DFT results

[SevenNet-l3i5 (machine-learned potential)] AlGaMgO₄ in Imma, No. 74, Zn atom occupying a Mg lattice site, 1 in 4: substitution energy E_sub = 2.43 eV
[DFT-PBEsol] AlB₃P₄ in P4̄3m, No. 215: cell volume per atom = 13.7 Å³ per atom
[AM05] PtIrMo₆ in Pm3̄, No. 200, Pb atom occupying a Pt lattice site, 1 in 4 (remark: doubtful: the average over energy may be far from the value at the Fermi level itself, and can even change the other way): DOS within ~0.4 eV of E_F = 1.042 states/eV per atom
[DFT-PBEsol] hcp yttrium in P6₃/mmc, No. 194, neutral interstitial Y, 36-atom cell, from the pure elements: ΔE_f = 2.57 eV